Calculated properties

Crystal & Space group & Theory & Surface energy [J/m2] \\
\hline
iridium(VI) oxide (10-14) surface & R-3c & r²SCAN & 1.04 \\